Ta2MnNi6Ga3 [I4/mmm] was studied in r2SCAN, where its bulk modulus B0 equals 184 GPa.
Within r²SCAN+rVV10, Cr3TeSe2 (01-15) [R-3m] is found to have a work function of 4.12 eV.
Within r2SCAN, La4Ni2Ru [I-42d] is found to have a relative mass taken up as H2 in the first step of 0.29 %.
Sr8Ni4O15 [Pmmm] was studied in r2SCAN (remark: the magnetic order is undecided), where its maximum local magnetic moment equals 0.83 Bohr magnetons, its magnetisation μ0M equals 0.08 T, its magnitude of the spin polarization at the Fermi level equals 37 % and its energy advantage of parallel spin alignment over the best alternative arrangement equals 0.0 meV per magnetic atom.
CaSnN2 [Fdd2] was studied in r²SCAN+rVV10, where its total magnetic moment per atom equals 0.00 μB per atom.
Within r2SCAN, Pd2Te (011) [Pnma] is found to have a γ_surf of 0.46 J/m².
Nb2Fe [Cmmm] (double counting: fixed, bands: pbesol, kelvin: 600) was studied in PBEsol+DMFT at 600 K with a fixed double counting, paramagnetic, where its PM-state E_gap (DMFT) equals 0.0 eV, its DMFT mass enhancement equals 1.74, its Sommerfeld constant per formula unit calculated within DMFT equals 12.2 mJ/(mol K²), its maximum persistent local magnetic moment along one axis in the paramagnetic state (DMFT) equals 0.74 Bohr magnetons and its maximum DMFT instantaneous local moment √⟨m_z²⟩ equals 1.93 Bohr magnetons.
Within r2SCAN, the (010) surface of Ag4TeO5 [P-1] is found to have a γ_surf of 0.49 J/m².
Fe2CoGe (331) [F-43m] was studied in r2SCAN, where its γ_surf equals 1.99 J/m².
Within r²SCAN+rVV10, the (102) surface of Ba5Bi2O2 [P4/mmm] (remark: may be polar) is found to have a γ_surf of 0.66 J/m².
HfO2 [P21/m] was studied in r2SCAN, where its total magnetic moment per atom equals 0.00 μB per atom.
Within r2SCAN, Sr2LaTaO6 [Pc] is found to have a shear modulus of elasticity of 55 GPa and a modulus of elasticity of 145 GPa.